r2SCAN+rVV10 gives the band of the O-C stretch of CH3 bonded to O (mixed with the Hf-O stretch of O bonded to C and Hf; the higher in wavenumber of 2 such; one mode per cell) at the reacting site after the step O-Hf(OMe)3* + H2S → O-Hf(OMe)2(SH)* + MeOH (earlier: Hf(OMe)4 monomer binds at O-H and loses OMe as MeOH) on α-cristobalite SiO2(101) with 4.9 single silanols per nm² (1.6 nm² cell) (remark: such values missed their lab check in r2SCAN+rVV10; the product may have lower forms) a harmonic wavenumber of 1209 cm-1 and a harmonic wavenumber with D in place of H of 1205 cm-1.